DFT results

When Y5Rh15B4 (space group P4/mmm, #123) is calculated with r²SCAN, the states at the Fermi level is 0.72 per eV per atom. We ran r2SCAN+rVV10 on UBr2Cl2 (space group C2/m, #12) and found that its energy above hull is 6 meV/atom, its cohesive energy is 4.22 eV/atom, its density is 4.93 g/cm³ and its formation energy with spin-orbit coupling is -1.902 eV/atom. In the lab, UBr2Cl2 (phase not stated) shows a formation enthalpy of -907.9 kJ/mol (single crystal, 298.15 K, solution calorimetry). We ran r2SCAN+rVV10 on Pb5Bi2Te2Se6 (space group P-3m1) and found that its energy above hull is 0.0 meV/atom, its cohesive energy is 3.35 eV/atom, its density is 7.98 g/cm³ and its formation energy with spin-orbit coupling is -0.463 eV/atom. We ran r2SCAN+rVV10 on Cs4U3NpS12 (space group Im-3m, #229) and found that its mean Bader charge (Cs) is 0.81 e, its mean Bader charge (U) is 2.18 e, its mean Bader charge (Np) is 2.04 e and its mean Bader charge (S) is -0.99 e. We ran r²SCAN on Cu6AgGa6 (space group Immm, #71) and found that its states at the Fermi level per eV per atom of its element (Cu 3d) is 0.086, its states at the Fermi level per eV per atom of its element (Ag 4d) is 0.076, its states at the Fermi level per eV per atom of its element (Ga 4s) is 0.081 and its states at the Fermi level per eV per atom of its element (Ga 4p) is 0.34. We ran r2SCAN+rVV10 shifted to the HSE06 gap on Cs2PbAt2Cl2 (space group I4/mmm, #139) and found that its refractive index at 589 nm (across c) is 2.02 and its refractive index at 589 nm (along c) is 2.29. When C10H14N3O8P (space group P-1) is calculated with r2SCAN+rVV10, the electron density of states mass is 14 m_e, the effective density of conduction states at 300 K is 1.3e+21 per cm³, the distance to the next conduction band is 0.22 eV, the hole mass is 39 m_e, the hole density of states mass is 16 m_e and the effective density of valence states at 300 K is 1.6e+21 per cm³. When Zr4RuBi2 (space group I4/mcm, #140) is calculated with r²SCAN, the resistivity times mean free path along worst axis is 63.1 ×10⁻¹⁶ Ω m² and the spin polarisation of current is 11 %. We ran r²SCAN on Sr2GdRuO6 (space group I4/m, #87) and found that its Curie Weiss temperature is -122 K. When Ba2CaBi2CuF14 (space group C2/c) is calculated with r2SCAN shifted to the HSE06 gap, the refractive index at 589 nm (at 38° from c) is 1.57, the refractive index at 589 nm (along b) is 1.57 and the refractive index at 589 nm (at 37° from a) is 1.58. We ran r²SCAN on Mg3Ag5 (space group Cmmm, #65) and found that its elastic constant (C11) is 74.6 GPa, its elastic constant (C12) is 81.9 GPa, its elastic constant (C13) is 76.6 GPa, its elastic constant (C22) is 105 GPa, its elastic constant (C23) is 48.4 GPa and its elastic constant (C33) is 108 GPa. When Rb2PrNpO6 (space group Fm-3m, #225) is calculated with r²SCAN, the electron density of states mass is 48 m_e, the effective density of conduction states at 300 K is 8.4e+21 per cm³, the distance to the next conduction band is 0.79 eV, the hole mass is 2.3 m_e, the hole density of states mass is 26 m_e and the effective density of valence states at 300 K is 3.4e+21 per cm³. When Cs4La3USe8 (space group R-3m, #166) is calculated with r2SCAN+rVV10, the hole mass (in the ab plane) is 46 m_e. When SrCoNi (space group Imma, #74) is calculated with r²SCAN, the resistivity times mean free path along worst axis is 22.1 ×10⁻¹⁶ Ω m² and the spin polarisation of current is 20 %. When Na3Li2SbO5 (space group C2/m, #12) is calculated with r²SCAN, the electron mass (at 8° from c) is 0.40 m_e, the electron mass (along b) is 0.43 m_e and the electron mass (at 8° from the normal to the bc plane) is 0.48 m_e. When SrMn2O4 (space group Pbcm, #57) is calculated with r2SCAN+U, the mean electron mass is 2.90 electron masses. We ran r2SCAN+rVV10 on Tl2CrPaSe4 (space group P2/m, #10) and found that its sizes of spin moments (with spin-orbit coupling, Cr) is 3.63 μB, its sizes of spin moments (with spin-orbit coupling, Pa) is 0.73 μB and its net spin moment (with spin-orbit coupling) is 4.93 μB per formula unit. When sinkankasite (MnAl(HPO4)2(OH)·6H2O) is calculated with r2SCAN+U+rVV10, the other spins edge below the valence band top is 1.45 eV and the other spins edge above the conduction band bottom is 0.13 eV. We ran r2SCAN shifted to the HSE06 gap on tetragonal Lu2Ge2O7 and found that its refractive index at long wavelengths is 1.84, its electronic permittivity is 3.39, its refractive index at 589 nm is 1.86, its birefringence at long wavelengths is 0.017, its birefringence at 589 nm is 0.018 and its Abbe number is 54. When ZrPtAuZn (space group F-43m, #216) is calculated with r²SCAN, the mean Bader basin volume (Zr) is 12.6 Å³, the mean Bader basin volume (Pt) is 22.4 Å³, the mean Bader basin volume (Au) is 21.3 Å³ and the mean Bader basin volume (Zn) is 12.5 Å³. When YPtAl6 (space group P4/mmm, #123) is calculated with r²SCAN, the energy of formation is -0.58 eV per atom. We ran HSE on Bi3FeMo2O12 (space group C2/c, #15) and found that its computed band gap is 3.56 eV. When Ni2RhPt9 (space group P4/mmm) is calculated with r²SCAN, the nearest neighbours (Ni–Pt) is 2.72 Å, the nearest neighbours (Pt–Pt) is 2.72 Å and the nearest neighbours (Rh–Pt) is 2.74 Å. When MnGeON (space group P4/nmm, #129) is calculated with r2SCAN+rVV10, the electrons per atom (filled shells, O 2p) is 4.9, the band centre from the Fermi level (filled shells, O 2p) is -4.99 eV, the electrons per atom (filled shells, N 2p) is 4.3 and the band centre from the Fermi level (filled shells, N 2p) is -4.12 eV. We ran r2SCAN+U on LiGdCu2F8 (space group I422, #97) and found that its field gradient Vzz (Li) is 0.013 ×10²¹ V/m², its field gradient's asymmetry (Li) is 0.00, its quadrupole coupling size (Li) is 0.013 MHz, its highest NQR line (Li) is 0.006 MHz, its field gradient Vzz (Gd) is 9.33 ×10²¹ V/m² and its field gradient's asymmetry (Gd) is 0.00. When LiAuP2 (space group Cc, #9) is calculated with r²SCAN, the volume is 17.9 Å³ per atom. When MgIrGe (space group P4/nmm, #129) is calculated with r²SCAN, the nearest neighbours (Ir–Ge) is 2.53 Å and the nearest neighbours (Mg–Ge) is 2.74 Å. When BaAg2O2 (space group I4_1/amd, #141) is calculated with r²SCAN, the shear modulus is 21.1 GPa, the Young's modulus is 57.3 GPa, the Poisson ratio is 0.36, the density is 6.90 g/cm³, the hydrostatic bulk modulus is 59.1 GPa and the universal anisotropy index is 0.87. We ran r2SCAN+U on BaSr7MnTi7O24 (space group R3m, #160) and found that its electrons per atom (filled shells, O 2p) is 5.1 and its band centre from the valence band top (filled shells, O 2p) is -2.28 eV. We ran r2SCAN+rVV10 shifted to the HSE06 gap on C12H14FeN4O6 (space group P-1) and found that its onset of direct absorption at 10 per μm is 1.90 eV and its efficiency of an ideal solar cell 0.5 μm thick by direct absorption is 22.1 %. We ran r²SCAN on Cr8P5 (space group Amm2) and found that its states at the Fermi level per eV per atom of its element (Cr 3d) is 0.49 and its states at the Fermi level per eV per atom of its element (P 3p) is 0.15. We ran r2SCAN with spin–orbit coupling on RbAgCdS2 (space group Cmme, #67) and found that its valence spin splitting is 0.00 meV, its valence spin splitting coefficient α is 0.00 eV Å, its conduction spin splitting is 0.00 meV and its conduction spin splitting coefficient α is 0.00 eV Å.